Simulation summary

Sc(SeH)Se [Pmn21] by r2SCAN+rVV10 -> in-plane electron effective mass 0.75 m0, electron density-of-states effective mass 2.3 m0, electron effective density of states (Nc) at 300 K 8.8e+19 per cm³, energy separation between the two lowest conduction bands 0.00 eV, valence-band hole effective mass 0.44 m0, in-plane m_h* 0.32 m0